First-principles data

UReB₄ in Cmmm, spin-paired calculation by DFT-r2SCAN => volume per atom 10.2 Å³ per atom
Zr₂AsPSe₂ in P-4m2 by DFT-r2SCAN => net spin moment 0.00 μB/atom
BeScAlS4 in Pnma by r2SCAN, on the structure from r2SCANh => ε∞ (r2SCAN) 5.60
double perovskite Bi₂FeCrO₆ by r2SCAN+rVV10 => mass density 8.59 g/cm^3, ΔE vs. competing phases 13 meV/atom, cohesive energy (E_coh) 4.80 eV/atom
KFe₂F₆ in P4/mmm by r2SCAN+U => enthalpy of formation -2.71 eV/atom
NbMo2Co2B5 in Cmcm by DFT-r2SCAN => enthalpy of formation -0.39 eV/atom
PtTeI₈ in P2 by DFT-HSE06 => calculated electronic band gap 1.37 eV
CoReO4Cl in R3m by DFT-r2SCAN => mass density 4.23 g/cm^3, ΔE vs. competing phases 45 meV/atom, cohesive energy (E_coh) 5.05 eV/atom